Calculated properties

kyanite (Al2SiO5), +1.5% strain applied along the [001] axis by GGA-PBEsol → hole mass (harmonic mean over directions) 2.365 m_e, energy relative to the unstrained cell 1.782 meV/atom, uniaxial stress, positive in tension 4.396 GPa
Cu3AgBr4 (space group #215) by r²SCAN → hole mass (harmonic mean over directions) 0.673 m_e
YLuGaN3 (space group P3m1) by DFT-LDA → hole mass (harmonic mean over directions) 0.590 m_e
Ga3AlPAs3 (space group #8) by r²SCAN → hole mass (harmonic mean over directions) 0.185 m_e
tetragonal BaO2 (space group I4/mmm), +1% uniaxial strain along [100] by GGA-PBEsol → hole mass (harmonic mean over directions) 2.647 m_e, energy relative to the unstrained cell 0.416 meV/atom, uniaxial stress, positive in tension 0.988 GPa
InB3N3As (space group #25) by revPBE+D3(BJ) (remark: doubtful) → hole mass (harmonic mean over directions) 0.573 m_e
MgBe2H6 (space group #21) by GGA-PBEsol (remark: doubtful) → hole mass (harmonic mean over directions) 1.362 m_e
ScCu2GaO4 (space group #164) by DFT-LDA (remark: doubtful) → hole mass (harmonic mean over directions) 1.203 m_e